First-principles data

Crystal, Functional, Result
Au/Ag(111), RPBE with the computational hydrogen electrode, overpotential for oxygen electroreduction 0.829 V
Pt/Pd(111) slab with an applied strain of +2%, RPBE with the computational hydrogen electrode, overpotential for oxygen electroreduction 0.607 V; hydrogen evolution reaction (HER) overpotential 0.27 V
−2% strained Pt3Au/Rh/Pd(111) surface, RPBE with the computational hydrogen electrode, overpotential for oxygen electroreduction 0.434 V; hydrogen evolution reaction (HER) overpotential 0.02 V